DFT results

With RPBE, we obtain for interstitially dissolved C at the Σ5 (310)[001] symmetric tilt GB of fcc Cu (0.20 nm² of GB area per C atom, stretched perpendicular to the GB plane at 0 K, in-plane lattice parameters fixed, bicrystal of 40 sites, 3.6 Å minimum width, GBs 12 Å apart, strain measured from the undoped bicrystal length, tension taken as positive) a normal stress at 0% strain of -2.0 GPa, a normal stress at 3% strain of 2.3 GPa, a normal stress at 6% strain of 5.6 GPa, a normal stress at 9% strain of 7.7 GPa, a normal stress at 12% strain of 9.8 GPa and a normal stress at 15% strain of 11.3 GPa.